Simulation summary

crystal, symmetry, expt., functional, result
FeRh2Al3, P4/mmm, -, r2SCAN, bulk modulus B_0 161 GPa
Tb2Al3Si2, C2/m, -, r2SCAN, shear modulus G 71.5 GPa; Young modulus 171 GPa; transverse contraction ratio 0.19; density ρ 5.66 g/cm³; hydrostatic bulk modulus 92.5 GPa; elastic anisotropy (universal index) 0.19
Sr2LaPaO6, P21/c, -, r2SCAN, NN Pa–O separation 2.17 angstrom; NN La–O separation 2.40 angstrom; NN Sr–O separation 2.50 angstrom
sodium iodate, Pnma, "density 4.28 g/cm³ (orthorhombic, 298 K)", r2SCAN, shear modulus G 21.1 GPa; Young modulus 52.5 GPa; transverse contraction ratio 0.24; density ρ 4.45 g/cm³; hydrostatic bulk modulus 33.3 GPa; elastic anisotropy (universal index) 0.93
PbCd2HfO6, R3, -, r2SCAN, effective mass of electrons 0.27 m_0
C10H6AgNO2, C2/c, -, r2SCAN+rVV10, electron m* (∥ b) 3.4 m_0; electron effective mass at 5° from the normal to the bc plane 4.3 m_0; electron effective mass at 5° from the c axis 11 m_0
KLiUBr6, P-31c, -, r2SCAN+U, m_e* (DOS) 14 m_0; electron effective density of states (Nc) at 300 K 1.3e+21 cm^-3; splitting between the lowest CB and the next like-spin CB 0.00 eV; E_CBM(opposite spin) − E_CBM 1.01 eV; hole eff. mass 18 m_0; DOS effective mass m*_DOS (holes) 13 m_0
Cm2AsSe, R-3m, -, r2SCAN+rVV10, worst-axis resistivity scaling figure of merit ρ_0 × λ 22.2 ×10⁻¹⁶ Ω m²
LiAg5Br8, I-4, -, r2SCAN+rVV10, interband ε_2 at 0.5 eV 12; interband ε_2 at 0.75 eV 6.2; interband ε_2 at 1 eV 3.5; interband ε_2 at 1.25 eV 3.0; interband ε_2 at 1.5 eV 2.0; interband ε_2 at 2 eV 0.65
C13H8BrNOS, P21, -, r2SCAN+rVV10, atomic volume 11.1 Å³ per atom
MgPd2PtB, P4/mmm, -, r2SCAN, absorption cross section per unit volume of a small sphere in water from 400 to 700 nm 19 μm²/μm³; absorption cross section per unit volume of a small sphere in water from 700 to 1350 nm 5.7 μm²/μm³
BaCo(CO3)F2, P63, -, r2SCAN+U, shear modulus G 31.6 GPa; Young modulus 82.0 GPa; transverse contraction ratio 0.30; density ρ 4.85 g/cm³; hydrostatic bulk modulus 63.7 GPa; elastic anisotropy (universal index) 0.25